| crystal | symmetry | system | method | remark | result |
|---|---|---|---|---|---|
| BaCuP | P63/mmc | at 1 GPa | DFT-PBEsol | - | density of states within about 0.2 eV of the Fermi energy 0.196 states/eV per atom |
| Zr2CN | #123 | -2.4% biaxial strain in the (001) plane | DFT-PBEsol | - | density of states within about 0.2 eV of the Fermi energy 0.249 states/eV per atom; mean carrier speed at the Fermi energy 8.049 10⁵ m/s |
| TaW | Cmmm | - | DFT-PBE | - | density of states within about 0.2 eV of the Fermi energy 0.766 states/eV per atom; mean carrier speed at the Fermi energy 6.240 10⁵ m/s |
| AgAl | #166 | - | DFT (r2SCAN) | - | density of states within about 0.2 eV of the Fermi energy 0.309 states/eV per atom; mean carrier speed at the Fermi energy 9.628 10⁵ m/s; shear modulus (VRH average) 28.24 GPa; Young's modulus E in the Hill approximation 77.57 GPa; C11 136.0 GPa; C12 96.41 GPa |
| WCrCN | #119 | at 2 GPa | DFT-PBEsol | - | density of states within about 0.2 eV of the Fermi energy 0.643 states/eV per atom; spin polarization near the Fermi level 20.92 %; largest local spin magnetic moment μ_spin 1.741 Bohr magnetons |
| Fe3NiAs4 | Pm | - | DFT (LDA) | doubtful | density of states within about 0.2 eV of the Fermi energy 0.457 states/eV per atom |
| AlB3As4 | #25 | - | DFT (LDA) | - | density of states within about 0.2 eV of the Fermi energy 0.051 states/eV per atom |
| LiMoN2 | #160 | +2% biaxial strain in the (10-10) plane | DFT (LDA) | - | density of states within about 0.2 eV of the Fermi energy 0.644 states/eV per atom; mean carrier speed at the Fermi energy 2.881 10⁵ m/s |
| AuSn3 | #221 | - | AM05 | doubtful | density of states within about 0.2 eV of the Fermi energy 0.377 states/eV per atom |
| hexagonal NiSb | - | - | DFT-PBEsol | - | density of states within about 0.2 eV of the Fermi energy 0.503 states/eV per atom; mean carrier speed at the Fermi energy 6.154 10⁵ m/s |
| Au2AgSn | #38 | - | DFT-PBE | - | density of states within about 0.2 eV of the Fermi energy 0.286 states/eV per atom |
| CoNiGeSi | #31 | +2.4% uniaxial strain along [010] | DFT (LDA) | - | density of states within about 0.2 eV of the Fermi energy 0.370 states/eV per atom; strain energy per atom 2.298 meV/atom; uniaxial stress σ (positive in tension) 2.648 GPa |